When Hf2NbTiO8 [P-4m2] is calculated with r2SCAN+rVV10, the net spin moment is 0.0 μB/atom.